Calculated properties

formula	space group	system	method	remark	result
bare (0001) face of ruthenium	-	reaction Ru(tmm)(CO)3 → C7H5O3Ru* + H* (by C-H scission; Ru(tmm)(CO)3 = tricarbonyl(trimethylenemethane)ruthenium) at a full inhibitor layer of pyridine (bound by pyridine → pyridine*; 2.5 per nm²), 1.57 nm² cell, gas at 10 Pa	transition-state theory on r2SCAN+rVV10	not checked against measurements; an unconfirmed saddle; the inhibitors move aside, over an unknown barrier; with estimated vibrations	Arrhenius activation energy referenced to the adsorbed state at 250 °C 1.16 eV; log10 of the frequency factor for reaction of the adsorbed molecule in s⁻¹ at 250 °C 12.5; log10 k_fwd (k_fwd in s⁻¹, adsorbed reactant) at 250 °C 1.3; log k_b (base 10, backward reaction, s⁻¹) at 250 °C 4.0; base-10 logarithm of the reactive sticking coefficient, 250 °C -10.8
aluminum nitride (AlN)	-	Ta substitutional on Al	DD-RSH-CAM	-	zero-phonon line for hole capture in charge state +1 3.89 eV; reorganisation energy λ for hole capture by a centre of charge +1 0.86 eV; avg. phonon energy (h⁺ capture at q = +1) 87 meV; S (Huang–Rhys, lower bound) for h⁺ capture at q = +1 9.8; classical nonradiative hole-trapping barrier (defect charge +1 before capture) 2.68 eV; peak photon energy emitted if hole capture by the +1 charge state is radiative 3.03 eV
amorphous phase of InGaZnO4 (270 K/ps quench)	-	Ga atom (neighbours O at 1.83, 1.86 and 1.87 Å; H at 1.60 Å; nearest metal In at 3.25 Å; 1.6 Å from the defect) at an O vacancy holding one H (charge -1; as H on metal; the missing O was bonded to 2 In, 1 Ga and 1 Zn; nearest metals Zn at 1.8 Å, In at 1.8 Å, Ga at 1.9 Å, In at 2.7 Å and Ga at 3.3 Å)	r2SCAN meta-GGA	such values missed their lab check; a learned potential made the glass; it may ionize in a larger cell; metals trap two of the electrons, and in HSE06 such forms are almost never as stable as charge +1; includes a lasting rearrangement of the glass	⁷¹Ga quadrupole coupling constant (C_Q) 18.1 MHz; asymmetry parameter η of the electric field gradient tensor 0.56
SiI4 on am-Al2O3 with a surface OH concentration of 7.2×10¹⁴ cm⁻²	-	coverage 0.90 per nm², reacted: split into SiI3 (on O) and I (unbound), 1 I-Si bond opened	rev-vdW-DF2//r2SCAN+rVV10	not checked against measurements; one small patch, and a learned potential made the glass; the surface is metastable, as it has a lower form; other products may be lower	energy of reactive adsorption from the gas phase, negative for exothermic adsorption -1.55 eV
amorphous SiO2 with 4.1 OH per 100 Å² of surface	-	reaction O-H* + Ru(dmbd)(CO)3 → O-Ru(CO)3(dmbd·H)* (Ru(dmbd)(CO)3 = tricarbonyl(2,3-dimethylbutadiene)ruthenium) at a full inhibitor layer of (dimethylamino)trimethylsilane (bound by SiMe3(NMe2) + H* → SiC3H9* + C2H7N; 2.8 per nm²), 1.45 nm² cell	optB88-vdW//r2SCAN+rVV10	not checked against measurements; one patch of a glass that a learned potential made; the slab has a lower form	ΔE_rxn (separated reactants → adsorbed products) 1.07 eV
hydroxylated monoclinic HfO2(-111), with 2.3 terminal OH and 2.3 bridging OH per nm²	-	O atom (bonded to H and C; donating an H bond to O) of intact adsorbed tBuCOOH, coverage 0.76 per nm²	HSE06 ΔSCF on r2SCAN+rVV10 geometries	its lab check passed, but had no case like this; at best metastable, as a reacted form is lower	oxygen 1s ionisation energy referred to the adsorbate-free surface's vacuum level after calibration against a single measured line 538.04 eV; ΔBE(O 1s) vs. the substrate peak 2.84 eV
the reaction cyclo[CH2CHCHCHCHCH]* → C6H6* + H* on Mo(110)	-	-	harmonic transition-state theory on RPBE//rev-vdW-DF2	-	log10 k_fwd (s⁻¹) at 200 °C 12.8; log10 k_fwd (s⁻¹) at 300 °C 12.9; log10 k_fwd (s⁻¹) at 400 °C 12.9; log10 of the reverse reaction rate per site in s⁻¹ at unit coverages and 300 °C 4.4
RhCl3 on Si-terminated RhSi(011) (MnP prototype, axes b < a < c)	-	-	rev-vdW-DF2	this method missed its lab check on binding energies; some starts fell apart, so it may be short-lived	ΔG_ads (harmonic approximation, 200 °C, 10 Pa) -3.35 eV; ΔG_ads (harmonic approximation, 300 °C, 10 Pa) -3.07 eV; ΔG_ads (harmonic approximation, 400 °C, 10 Pa) -2.79 eV
beta-silicon nitride	-	Hf substitutional on Si, net spin 0 μB at charge 0 and 1 μB at charge -1	DD-r2SCAN	such values missed their lab check	vertical optical emission energy, conduction band to defect, charge 0 before capture 0.73 eV; vertical optical transition energy for electron ionization at q = -1 2.85 eV; vertical transition energy for radiative hole capture, initial charge state -1 4.11 eV; vertical photoionization energy for hole emission from charge state 0 6.22 eV
silicon (Si)	-	Ge in an interstitial position, net spin 0 μB at charge +2 and 1 μB at charge +1	r2SCAN meta-GGA	one charge is never the lowest (negative U)	configuration-coordinate difference ΔQ between the q = +2 and q = +1 equilibrium geometries 2.86 amu^½ Å; maximum displacement of any atom between the q = +2 and q = +1 geometries 0.31 Å
initially bare Cu(111), then modified (added H: 13.7 per nm²)	-	recoil ejection of Cu from the surface, kick along the outward normal to the Cu atom, which has 9 Cu-Cu and 3 Cu-H bonds to the surface and lies 0.79 Å below the highest atom, 0.66 nm² cell at 0 K, one trajectory after a recoil of 5.653 eV	r2SCAN molecular dynamics	-	height gained by the copper atom after 13.95 fs 0.57 Å; height gained by the copper atom after 24.95 fs 1.00 Å; height gained by the copper atom after 40.35 fs 1.57 Å; height gained by the copper atom after 55.75 fs 2.07 Å; height gained by the copper atom after 73.35 fs 2.53 Å; height gained by the copper atom after 97.55 fs 3.02 Å
4H-silicon carbide	P63mc	Ti substitutional on C, on the 2b site with 4 Si neighbours at a mean 1.88 Å	DD-RSH-CAM	-	d_NN(Ti–C) at q = +3 2.11 Å; titanium displacement from the lattice site in the +3 charge state 1.64 Å; d_NN(Ti–C) at q = +2 2.12 Å; titanium displacement from the lattice site in the +2 charge state 1.54 Å; d_NN(Ti–C) at q = +1 2.18 Å; titanium displacement from the lattice site in the +1 charge state 1.48 Å
the reactant complex of the gas-phase abstraction TiCl4 + H → TiCl3 + HCl	-	doublet	ωB97M-V//ωB97X-D3(BJ)	not checked against measurements	enthalpy minus the summed enthalpies of the isolated reactants, all at 298 K 1.4 kJ/mol